{"compound": "bare Cu(100)", "system": "ordered monolayer of the thiol C18H38S (R-SH → RS* + ½ H2, R = octadecyl), 5.26 molecules per nm², 2 per cell", "method": "BEEF-vdW on rev-vdW-DF2 geometries", "remark": "this kind of calculation missed its lab check; without the metal adatoms that real thiolates bind; such changes were mostly too negative", "Φ_coated − Φ_uncoated [eV]": -1.66}